DFT results

Q: What does transition-state theory on r2SCAN+rVV10 give for a single Al adatom on monolayer MoS2 under 3% of biaxial tension (remark: this method missed its lab check on barriers; may depend on the cell and k-mesh)?
A: The k_hop per path along the easiest direction (T = 25 °C) is 7e+07 s⁻¹, the k_hop per path along the easiest direction (T = 100 °C) is 6.4e+08 s⁻¹, the k_hop per path along the easiest direction (T = 250 °C) is 8e+09 s⁻¹ and the k_hop per path along the easiest direction (T = 400 °C) is 3.2e+10 s⁻¹.

Q: What does transition-state theory on r2SCAN+rVV10 give for a single C adatom on uncoated NiAl(110) (remark: this method missed its lab check on barriers; the prefactor is assumed, and may be tenfold off)?
A: The k_hop per path along the easiest direction (T = 25 °C) is 1e-19 s⁻¹, the k_hop per path along the easiest direction (T = 100 °C) is 3.2e-13 s⁻¹, the k_hop per path along the easiest direction (T = 250 °C) is 8.4e-06 s⁻¹ and the k_hop per path along the easiest direction (T = 400 °C) is 0.12 s⁻¹.

Task: estimate the transition-state theory on RPBE result for a single Co adatom on N-covered Cu(100) (θ_N = 0.25 ML) (remark: not checked against measurements; the adatom is metastable, as it's lower once it enters or rearranges the surface; the added element's arrangement is assumed; the prefactor is assumed, and may be tenfold off).
Answer: k_hop per path along the easiest direction (T = 25 °C) 850000 s⁻¹, k_hop per path along the easiest direction (T = 100 °C) 2.6e+07 s⁻¹, k_hop per path along the easiest direction (T = 250 °C) 1.3e+09 s⁻¹ and k_hop per path along the easiest direction (T = 400 °C) 1.3e+10 s⁻¹

Q: What does transition-state theory on RPBE with r2SCAN+rVV10's prefactor give for a Ge adatom on Ta(110) (remark: the same calculation in r2SCAN+rVV10 missed its lab check on barriers)?
A: The k_hop per path along the easiest direction (T = 25 °C) is 1200 s⁻¹, the k_hop per path along the easiest direction (T = 100 °C) is 100000 s⁻¹, the k_hop per path along the easiest direction (T = 250 °C) is 1.5e+07 s⁻¹ and the k_hop per path along the easiest direction (T = 400 °C) is 2.5e+08 s⁻¹.

Q: What does transition-state theory on RPBE with r2SCAN+rVV10's prefactor give for a lone Ta atom adsorbed on Ir(111) with both in-plane lattice constants expanded by 1.5% (remark: not checked against measurements)?
A: The k_hop per path along the easiest direction (T = 25 °C) is 740 s⁻¹, the k_hop per path along the easiest direction (T = 100 °C) is 61000 s⁻¹, the k_hop per path along the easiest direction (T = 250 °C) is 9.3e+06 s⁻¹ and the k_hop per path along the easiest direction (T = 400 °C) is 1.5e+08 s⁻¹.

Task: estimate the transition-state theory on RPBE with r2SCAN+rVV10's prefactor result for a lone Ta atom adsorbed on W(110) with both in-plane lattice constants expanded by 1.5% (remark: not checked against measurements).
Answer: k_hop per path along the easiest direction (T = 25 °C) 0.40 s⁻¹, k_hop per path along the easiest direction (T = 100 °C) 130 s⁻¹, k_hop per path along the easiest direction (T = 250 °C) 99000 s⁻¹ and k_hop per path along the easiest direction (T = 400 °C) 3.9e+06 s⁻¹

Task: estimate the transition-state theory on r2SCAN+rVV10 result for an Au adatom on Rh(100) (remark: this method missed its lab check on barriers; the program warned about an electronic state).
Answer: k_hop per path along the easiest direction (T = 25 °C) 78 s⁻¹, k_hop per path along the easiest direction (T = 100 °C) 9500 s⁻¹, k_hop per path along the easiest direction (T = 250 °C) 2.3e+06 s⁻¹ and k_hop per path along the easiest direction (T = 400 °C) 4.7e+07 s⁻¹

Q: What does transition-state theory on rev-vdW-DF2 with r2SCAN+rVV10's prefactor give for a single Si adatom on uncoated TaC(100) (remark: the same calculation in r2SCAN+rVV10 missed its lab check on barriers)?
A: The k_hop per path along the easiest direction (T = 25 °C) is 93 s⁻¹, the k_hop per path along the easiest direction (T = 100 °C) is 12000 s⁻¹, the k_hop per path along the easiest direction (T = 250 °C) is 2.8e+06 s⁻¹ and the k_hop per path along the easiest direction (T = 400 °C) is 5.9e+07 s⁻¹.

Task: estimate the transition-state theory on RPBE with r2SCAN+rVV10's prefactor result for a single Pb adatom on Pt(100) (remark: the same calculation in r2SCAN+rVV10 missed its lab check on barriers).
Answer: k_hop per path along the easiest direction (T = 25 °C) 1500 s⁻¹, k_hop per path along the easiest direction (T = 100 °C) 97000 s⁻¹, k_hop per path along the easiest direction (T = 250 °C) 1.1e+07 s⁻¹ and k_hop per path along the easiest direction (T = 400 °C) 1.6e+08 s⁻¹

Q: What does transition-state theory on rev-vdW-DF2 with r2SCAN+rVV10's prefactor give for Al/WC(0001) (W-terminated, clean), single adatom (remark: the same calculation in r2SCAN+rVV10 missed its lab check on barriers; only a scale, as the barrier is under 3 kT)?
A: The k_hop per path along the easiest direction (T = 400 °C) is 2.6e+11 s⁻¹.

Task: estimate the transition-state theory on RPBE result for a V adatom on Ni(111) (remark: the same calculation in r2SCAN+rVV10 missed its lab check on barriers; functionals disagree on its spin).
Answer: k_hop per path along the easiest direction (T = 25 °C) 1.3e+11 s⁻¹

Task: estimate the transition-state theory on RPBE with r2SCAN+rVV10's prefactor result for a Sn adatom on Au(100) (remark: the same calculation in r2SCAN+rVV10 missed its lab check on barriers).
Answer: k_hop per path along the easiest direction (T = 25 °C) 40 s⁻¹, k_hop per path along the easiest direction (T = 100 °C) 5800 s⁻¹, k_hop per path along the easiest direction (T = 250 °C) 1.7e+06 s⁻¹ and k_hop per path along the easiest direction (T = 400 °C) 3.9e+07 s⁻¹

Task: estimate the transition-state theory on r2SCAN+rVV10 with PBEsol's prefactor result for a single C adatom on Pd(100) (remark: this method missed its lab check on barriers; the saddle lies beneath the surface; the slab's magnetism may be an artefact).
Answer: k_hop per path along the easiest direction (T = 25 °C) 5.8e-07 s⁻¹, k_hop per path along the easiest direction (T = 100 °C) 0.0042 s⁻¹, k_hop per path along the easiest direction (T = 250 °C) 100 s⁻¹ and k_hop per path along the easiest direction (T = 400 °C) 28000 s⁻¹

Task: estimate the transition-state theory on r2SCAN+rVV10 result for a single Ni adatom on Ru(0001) under 1.5% of biaxial tension (remark: not checked against measurements).
Answer: k_hop per path along the easiest direction (T = 25 °C) 2.8e+07 s⁻¹, k_hop per path along the easiest direction (T = 100 °C) 3e+08 s⁻¹, k_hop per path along the easiest direction (T = 250 °C) 4.5e+09 s⁻¹ and k_hop per path along the easiest direction (T = 400 °C) 2e+10 s⁻¹

Q: What does transition-state theory on r2SCAN+rVV10 give for a single Cu adatom on monolayer h-BN under 1.5% of biaxial tension (remark: this method missed its lab check on barriers)?
A: The k_hop per path along the easiest direction (T = 25 °C) is 5.6e+09 s⁻¹, the k_hop per path along the easiest direction (T = 100 °C) is 1.8e+10 s⁻¹ and the k_hop per path along the easiest direction (T = 250 °C) is 6.7e+10 s⁻¹.

Task: estimate the transition-state theory on HSE06//r2SCAN+rVV10 with r2SCAN+rVV10's prefactor result for a single Cr adatom on uncoated MgO(100) (remark: the same calculation in r2SCAN+rVV10 missed its lab check on barriers).
Answer: k_hop per path along the easiest direction (T = 25 °C) 4.9e+08 s⁻¹, k_hop per path along the easiest direction (T = 100 °C) 2.4e+09 s⁻¹, k_hop per path along the easiest direction (T = 250 °C) 1.5e+10 s⁻¹ and k_hop per path along the easiest direction (T = 400 °C) 4.1e+10 s⁻¹